DFT results

[DFT-PBE] O6PbSnSrTi [No. 160] (remark: doubtful): hole conductivity effective mass (directional harmonic mean) = 1.353 m_e
[DFT-PBE] ordered KTa0.5Nb0.5O3 [No. 6], under biaxial strain of -4.5% in the (001) plane: hole conductivity effective mass (directional harmonic mean) = 1.570 m_e
[DFT-PBEsol] ordered Ba0.5Sr0.5TiO3 [No. 123], strained +4.5% in shear between [110] and [001]: hole conductivity effective mass (directional harmonic mean) = 1.167 m_e, elastic strain energy = 8.461 meV atom⁻¹, σ_shear = 5.069 GPa
[rev-vdW-DF2] Ge5HfN8 [No. 6] (remark: doubtful): hole conductivity effective mass (directional harmonic mean) = 1.444 m_e
[vdW-DF-cx] Sc2AlN3 [I-4m2]: hole conductivity effective mass (directional harmonic mean) = 4.553 m_e, VRH shear modulus G = 52.66 GPa, aggregate Young's modulus Y (VRH) = 142.3 GPa, C11 = 264.9 GPa, C12 = 71.45 GPa
[GLLB-SC] Be3S4Se2Zn3 [No. 8], +0.5% uniaxial deformation along [001]: hole conductivity effective mass (directional harmonic mean) = 0.460 m_e
[PBE+D3(BJ)] ordered In0.5Ga0.5Se [No. 187], (0001)-plane biaxial strain: +1.6%, cell clamped out of plane (remark: doubtful: the gap is so narrow that the bands may be inverted): hole conductivity effective mass (directional harmonic mean) = 0.103 m_e
[r2SCAN+D3(BJ)] NaYZr2O6 (sodium yttrium zirconium oxide) [No. 38]: hole conductivity effective mass (directional harmonic mean) = 1.689 m_e
[GLLB-SC] YGaAl4N6 (yttrium gallium aluminum nitride) [No. 8] (remark: doubtful): hole conductivity effective mass (directional harmonic mean) = 4.057 m_e
[DFT-PBEsol] ordered Hf0.25Zr0.75S2 [No. 1]: hole conductivity effective mass (directional harmonic mean) = 0.430 m_e
[DFT-PBEsol] Ta2O5 (tantala) [No. 59], -3% uniaxial deformation along [001]: hole conductivity effective mass (directional harmonic mean) = 1.872 m_e, elastic strain energy = 28.11 meV atom⁻¹, uniaxial stress (tension positive) = -20.39 GPa
[DFT-PBEsol] ordered Mg0.4Zn0.6O [No. 44], -2% uniaxial deformation along [100]: hole conductivity effective mass (directional harmonic mean) = 1.134 m_e, elastic strain energy = 1.882 meV atom⁻¹, uniaxial stress (tension positive) = -2.458 GPa
[DFT-PBE] Mg3CdZn2O6 (magnesium cadmium zinc oxide) [No. 8], under biaxial strain of +2% in the (001) plane (remark: doubtful): hole conductivity effective mass (directional harmonic mean) = 0.969 m_e
[rev-vdW-DF2] Al3B5N8 [Pmm2] (remark: doubtful): hole conductivity effective mass (directional harmonic mean) = 1.095 m_e
[GLLB-SC] wurtzite boron phosphide: hole conductivity effective mass (directional harmonic mean) = 0.366 m_e
[PBE+D3(BJ)] AlAsS2Se2 [No. 81], -2% uniaxial deformation along [110] (remark: doubtful: the differences between the cells may be largely numerical noise or rounding): hole conductivity effective mass (directional harmonic mean) = 0.674 m_e
[SCAN] ordered In0.25Ga0.75N [No. 6], -1% uniaxial deformation along [010]: hole conductivity effective mass (directional harmonic mean) = 0.374 m_e, elastic strain energy = 1.194 meV atom⁻¹, uniaxial stress (tension positive) = -2.601 GPa
[rVV10] Pb2BiNbO6 (lead bismuth niobium oxide) [No. 25] (remark: doubtful): hole conductivity effective mass (directional harmonic mean) = 1.488 m_e
[DFT-PBE] Ge3Mg2O8 [No. 186] (remark: doubtful): hole conductivity effective mass (directional harmonic mean) = 3.795 m_e
[optB88-vdW] GaAl2N3 (gallium aluminum nitride) [No. 156]: hole conductivity effective mass (directional harmonic mean) = 0.710 m_e
[PBEsol+D3(BJ)] Ga8PAs6Sb [Pmm2]: hole conductivity effective mass (directional harmonic mean) = 0.071 m_e
[DFT (LDA)] CLYC (cesium lithium yttrium chloride) (remark: doubtful): hole conductivity effective mass (directional harmonic mean) = 1.463 m_e
[r2SCAN+rVV10] GeSSe [No. 156] (remark: doubtful): hole conductivity effective mass (directional harmonic mean) = 0.512 m_e
[r2SCAN+rVV10] O6Pb2SbSc [No. 123], under biaxial strain of +1.2% in the (100) plane: hole conductivity effective mass (directional harmonic mean) = 0.627 m_e, elastic strain energy = 3.602 meV atom⁻¹, average in-plane normal stress (+ tensile, − compressive) = 3.548 GPa